PBEsol run on Ge3 La1 Rh1 (I4mm) finished: formation energy = -0.82 eV/atom
MACE-MPA-0 (machine-learned potential) run on Ag3 Co1 Cu2 Sn2 (R3m) finished: formation energy = 0.19 eV/atom
BLYP run on Ga5P4Sb (I-4m2) finished: formation energy = -0.36 eV/atom
LDA run on B1 C2 Ga1 Li2 (P6̄m2) (remark: doubtful: it includes the strain energy of another functional's geometry) finished: formation energy = 0.37 eV/atom
PET-OMat-S (machine-learned potential) run on TiCoNiSi6 (P3m1) finished: formation energy = -0.37 eV/atom
PET-OMat-S (machine-learned potential) run on Nb3 Si4 Zr1 (Pmm2) finished: formation energy = -0.38 eV/atom
PET-OMAD-S (machine-learned potential) run on Al1 As2 B1 (C2/m) (remark: doubtful: it includes the strain energy of another functional's geometry) finished: formation energy = 0.15 eV/atom
PBEsol run on Rh1 Ru3 (P6̄m2) finished: formation energy = 0.00 eV/atom
PET-MAD-S 1.6+D3(BJ) (machine-learned potential) run on YSc2Al2N5 (R3m) finished: formation energy = -1.81 eV/atom
PBE run on PbSi7 (Cm) (remark: doubtful: it includes the strain energy of another functional's geometry) finished: formation energy = 0.21 eV/atom
vdW-DF run on SnMgGe2N4 (Cm) (remark: doubtful: it includes the strain energy of another functional's geometry) finished: formation energy = -0.05 eV/atom
PET-OMAD-S (machine-learned potential) run on ordered Cs₀.₅Na₀.₅Cl₀.₅I₀.₅ (R3m) finished: formation energy = -1.67 eV/atom